cubic BAs (F-43m, No. 216), Fe atom occupying a B lattice site, charge state q = 0, spin S = 1/2, defect density 1×10²⁰ cm⁻³; r2SCAN + T-matrix and Boltzmann transport (remark: this method missed its lab check; leaves out scattering by the defect's spin or reorientation; rough, as its spin state depends on the k-points); mode-averaged phonon-defect scattering rate at ν = 1.5 THz: 220 ns⁻¹; mode-averaged phonon-defect scattering rate at ν = 2 THz: 380 ns⁻¹; mode-averaged phonon-defect scattering rate at ν = 3 THz: 60 ns⁻¹; mode-averaged phonon-defect scattering rate at ν = 4 THz: 130 ns⁻¹; mode-averaged phonon-defect scattering rate at ν = 6 THz: 79 ns⁻¹; mode-averaged phonon-defect scattering rate at ν = 8 THz: 61 ns⁻¹